First-principles data

Boltzmann equation in the hybrid HSE06 predicts that LaZnSnH in No. 156 (temperature: 300) has a HSE06 lattice thermal conductivity κ_lat at 300 K, averaged over x, y and z of 5.9 W m-1 K-1, a lowest principal lattice thermal conductivity (LTC) at 300 K from an HSE06 phonon BTE calculation of 4.31 W m-1 K-1, a ratio of maximum to minimum directional lattice thermal conductivity at 300 K from the Boltzmann transport equation with HSE06 of 1.56, an average fractional linewidth Γ/ω at T = 300 K from the HSE06 phonon BTE of 1.17 % and a coherence fraction κC/κL at 300 K (HSE06, BTE) of 1.18 %.

Boltzmann equation in the hybrid HSE06 gives HgGa₂O₄ in No. 62 (temperature: 300) a HSE06 lattice thermal conductivity κ_lat at 300 K, averaged over x, y and z of 6.97 W m-1 K-1, a lowest principal lattice thermal conductivity (LTC) at 300 K from an HSE06 phonon BTE calculation of 3.62 W m-1 K-1, a ratio of maximum to minimum directional lattice thermal conductivity at 300 K from the Boltzmann transport equation with HSE06 of 3.61, a HSE06 average phonon linewidth-to-frequency ratio at 300 K of 2.0 % and a coherence fraction κC/κL at 300 K (HSE06, BTE) of 6.00 %.

Boltzmann equation in the hybrid HSE06 predicts that Ge2VO6 in P42/mnm (temperature: 300) (remark: without scattering by spins) has a HSE06 lattice thermal conductivity κ_lat at 300 K, averaged over x, y and z of 25.2 W m-1 K-1, a lowest principal lattice thermal conductivity (LTC) at 300 K from an HSE06 phonon BTE calculation of 21.96 W m-1 K-1 and a ratio of maximum to minimum directional lattice thermal conductivity at 300 K from the Boltzmann transport equation with HSE06 of 1.44.

As measured, ZnS (F-43m) has a thermal conductivity of 27 W/(m K) (m-ZnS grade). Boltzmann equation in the hybrid HSE06 predicts that zinc-blende ZnS (temperature: 300) has a HSE06 lattice thermal conductivity κ_lat at 300 K, averaged over x, y and z of 35.4 W m-1 K-1, a lowest principal lattice thermal conductivity (LTC) at 300 K from an HSE06 phonon BTE calculation of 35.37 W m-1 K-1, a ratio of maximum to minimum directional lattice thermal conductivity at 300 K from the Boltzmann transport equation with HSE06 of 1.00, an average fractional linewidth Γ/ω at T = 300 K from the HSE06 phonon BTE of 1.93 % and a coherence fraction κC/κL at 300 K (HSE06, BTE) of 1.00 %.